First-principles data

Calculations on the (100) surface of δ-TaN (Fm-3m) with r2SCAN+rVV10 yield an electron work function of 3.0 eV. When TaN (phase not stated) is measured, the work function is 4.3 eV (film, approximate, gate metal).
Calculations on a (100)-oriented surface of Pt2BeZn (Fm-3m) with DFT-PBE yield an electron work function of 4.3 eV.
With DFT-PBE, we obtain for a (10-10)-oriented surface of KPt (P6_3/mmc) an electron work function of 2.0 eV.
Calculations on a (100)-oriented surface of Ho3Ir (Pnma) with DFT (r2SCAN) yield an electron work function of 2.8 eV.
With DFT (r2SCAN), we obtain for a (10-11)-oriented surface of Ba2SrPt2 (R-3) an electron work function of 2.4 eV.
With DFT-PBE, we obtain for the (211) surface of B2 YAu (Pm-3m) an electron work function of 3.2 eV.
Calculations on a (0001)-oriented surface of Cs2Pa6As9 (P-31m) with DFT-PBE yield an electron work function of 1.3 eV.
Calculations on a (103)-oriented surface of AcNiGe2 (Pmmn) (spin polarization neglected) with DFT (r2SCAN) yield an electron work function of 3.9 eV.
Calculations on a (111)-oriented surface of antifluorite dimagnesium plumbide with DFT-PBE yield an electron work function of 3.4 eV.
Calculations on the (101) surface of AcPt2Si2 (C2/m) with DFT (r2SCAN) yield an electron work function of 3.9 eV.
With r2SCAN+rVV10, we obtain for a (010)-oriented surface of Ta3BSe (Cmcm) an electron work function of 3.7 eV.
With DFT (r2SCAN), we obtain for a (0001)-oriented surface of NbAsSe2 (R-3m) an electron work function of 5.6 eV.